DFT results

According to PBEsol, Pt4Ag6LiAu (I4/mmm) has a compression modulus of 154 GPa.
According to PBEsol+D3(BJ), BeZnS2 (P-4m2) has a compression modulus of 92 GPa.